First-principles data

crystal, space group, system, functional, density of states within about 0.2 eV of the Fermi energy [states/eV per atom]
MoW(100) slab, "Cmmm, #65", 9.4 Å slab, rev-vdW-DF2, 1.208